Calculated properties

Compound	Symmetry	Case	Method	Remark	Result
monoclinic HfO2	P21/c	O(i)–Ti(Hf) pair, charge +1, spin 1/2, about C1 symmetry, nucleus: O with 2 Hf at 2.05 to 2.07 Å and 1 Ti at 2.08 Å, 3.19 Å from the atom with the most spin	r2SCAN on HSE06 geometries	-	net spin on the atom (in its Voronoi cell) 0.017 electrons
low quartz (SiO2)	-	Na(i)–Sn(Si) pair, charge +1, atom: Na with 6 O at 2.19 to 2.47 Å and 1 Si at 2.79 Å, part of the defect	PBEsol ΔSCF on r2SCAN geometries	such values missed their lab check, which had only other elements	core-level Na 1s binding-energy shift (relative to interstitial Na at charge +1) -0.13 eV